{"formula": "CoTa", "sg": "R3̄m", "xc": "DFT-r2SCAN", "calculated VBM–CBM gap [eV]": 0.0}
{"formula": "In31GeN32", "sg": "Pm-3m", "xc": "DFT-r2SCAN", "volume [Å^3/atom]": 13}